{"formula": "CrNTi2", "sg": "P63/mmc", "xc": "AM05", "N(E) within ~0.2 eV of EF [states/eV per atom]": 0.828, "spin polarization P close to the Fermi level [%]": 5.70, "largest on-site spin moment [Bohr magnetons]": 2.281}
{"formula": "CsLaS2", "sg": "R-3m", "case": "+1.6% biaxial strain in the (11-20) plane", "xc": "HSE06@PBE", "calculated min. direct gap [eV]": 3.606}
{"formula": "K2Li2HfS4", "sg": "C2/m", "case": "+2.25% shear strain between [010] and [001]", "xc": "AM05", "calculated band gap [eV]": 1.47}
{"formula": "CdO4V2", "sg": "Cmcm", "xc": "PBEsol", "remark": "not the ground state", "density [g/cm^3]": 6.648, "mean nearest-neighbour distance [Å]": 2.003, "⟨d⟩ from the Cd site to its 6 NNs [Å]": 2.321, "experiment": "CdO4V2 (Fd-3m): density 5500 kg/m³, or 5.5 g/cm³"}